Simulation summary

| Formula | Space group | Functional | Density of states at the Fermi level [per eV per atom] |
|---|---|---|---|
| AgAuTe2 | Immm | r²SCAN+rVV10 | 0.28 |
| orthorhombic Ca3Al2Sn3 | Pnma, No. 62 | DFT-r2SCAN | 0.056 |
| orthorhombic MgNiSn | Pnma, No. 62 | DFT-r2SCAN | 0.40 |
| ReSi | P213 | DFT-r2SCAN | 0.62 |